compound  symmetry  system  method  surface energy [J/m²]  measured
Ag  Fm-3m  (111) surface, 4.8 Å film  MEAM (force field)  0.82  Ag (Fm-3m): mean surface energy = 1.14 J/m²